DFT results

Compound & Space group & System & Functional & Remark & Substitutional energy [eV] \\
\hline
Mo-Rh-Sn compound MoRh₆Sn & P4/mmm & Ge_Sn center, 1 in 4 & BEEF-vdW & doubtful: it includes the strain energy of another functional's geometry & 0.21 \\
Mn-Au-Ga compound MnAu₂Ga & Fm-3m & Ge_Ga center, 1 in 8 & r²SCAN+rVV10 & - & 0.75 \\
tantalum boride (Ta₃B₄) & Immm & In_Ta center (7-fold site), 1 in 15 & r²SCAN+SOC & doubtful: it includes the strain energy of another functional's geometry & 4.54 \\
β-SeO₂ & Pmc2₁ & Sn_Se center (site 1 of 2), 1 in 16 & r²SCAN+D3(BJ) & - & -2.22 \\
scandium zinc gallium oxide (ScZnGaO₄) & Imma & Cd_Ga center, 1 in 4 & r²SCAN+rVV10 & - & 3.99 \\
La2TaNbO8 & P2 & Lu substituting for La (site 1 of 2), 1 in 4 & DFT-LDA & doubtful: it includes the strain energy of another functional's geometry & 0.29 \\
magnesium silicide (Mg₉Si₅) & P6₃/m & Pb_Si center (site 3 of 3), 1 in 10 & HSE06 hybrid DFT & doubtful: it includes the strain energy of another functional's geometry & 0.22 \\
vanadium tungsten boride (VW₂B₂) & P4/mbm & Hf_V center, 1 in 6 & DFT (PBEsol) & - & 1.36 \\